Q: What does DFT (PBEsol) give for MoNi4 (I4/m) (+1.5% biaxial strain in the (001) plane)?
A: The min. optical phonon freq. at Γ (imag. as negative) is 201.1 cm-1.

Task: estimate the optPBE-vdW result for CuAg (R-3m).
Answer: min. optical phonon freq. at Γ (imag. as negative) 91.17 cm-1

Task: estimate the PBEsol+D3 result for Al2GaSb3 (P31m).
Answer: theoretical Eg 0.46 eV

Q: What does DFT (r2SCAN) give for Cd2AgZr (P4/mmm) (remark: doubtful)?
A: The phonon resistivity ρph perpendicular to c at room temperature is 32.58 μΩ·cm, the 300 K lattice-scattering resistivity along c is 48.53 μΩ·cm, the λ is 0.647 and the electron mean free path at room temperature is 3.066 nm.

Q: What does DFT (r2SCAN) give for Sr2PAt (R-3m)?
A: The direction-averaged optical dielectric constant is 5.379, the n∞ (orientational average) is 2.319 and the birefringence Δn (ne − no) is -0.045.

Task: estimate the PBEsol+D3(BJ)-ATM result for InScS2 (P6_3/mmc) ((0001) plane strained biaxially by -4.5%, remaining dimensions unchanged).
Answer: min. optical phonon freq. at Γ (imag. as negative) 45.88 cm-1

Task: estimate the DFT (PBEsol) result for HfTlRbF6 (P312) (remark: without LO-TO splitting).
Answer: highest optical phonon frequency at Γ 565 cm-1

Task: estimate the r2SCAN+D4 result for BaLiSF (P4/nmm) (remark: without LO-TO splitting).
Answer: highest optical phonon frequency at Γ 445 cm-1

Q: What does PET-OMAD-S (machine-learned potential) give for AuSbO4 (C2/c)?
A: The polycrystalline shear modulus in the Voigt-Reuss-Hill approximation is 26.27 GPa, the Young's modulus (Voigt–Reuss–Hill average) is 65.84 GPa, the VRH Poisson's ratio is 0.253, the polycrystalline longitudinal elastic wave velocity vl is 3.526 km/s, the transverse wave speed cT in a polycrystalline solid is 2.026 km/s and the Debye temperature from elastic wave velocities is 262.9 K.

Task: estimate the hybrid DFT (HSE06) result for B2 MoW.
Answer: theoretical Eg 0.00 eV

Task: estimate the rVV10 result for Ge2Sc2Se5 (R3m).
Answer: ρ 4.664 g cm⁻³, mean nearest-neighbour (NN) spacing 2.658 Å, unit cell dimension a 3.878 Å, c-axis lattice parameter 51.68 Å and mean bond length between the Sc site and its 6 nearest neighbours 2.748 Å

Q: What does rSCAN give for Zr3B4 (Immm)?
A: The theoretical Eg is 0.00 eV.

Q: What does DFT (PBEsol) give for silver perrhenate (AgReO4) (I-4)?
A: The static εr is 3.5.

Q: What does DFT (r2SCAN) give for Fe2Sr2OSe2F2 (I4/mmm) (pressurized to 12 GPa)?
A: The (V − V0)/V0 is -12.20 %.

Task: estimate the WC result for BaCaPtGa (R3m) (remark: doubtful).
Answer: mean Fermi speed 3.298 10⁵ m/s

Q: What does hybrid DFT (HSE06) give for Zn2Pd2La4BC (I4/mmm) ([100] axis strained uniaxially by +1.2%)?
A: The cell volume per atom is 23.5 Å^3/atom.